DFT results

formula  space group  system  theory  volume in RPBE [Å³ per atom]  formation energy in RPBE [eV per atom]  largest moment on an atom in RPBE [μB]
Ti₆SnN₃ (titanium tin nitride)  #63  compare: mixture  RPBE  13.46  -1.080  0.08